Simulation summary

Calculations on non-crystalline FeNbB (atomic ratio Fe:Nb:B = 71:17:12) with r²SCAN (remark: a learned potential made the glass) yield a density of 7.748 g/cm³, a mean coordination of 12.3, a mean bond length of 2.590 Å and a formation energy of 0.0837 eV/atom.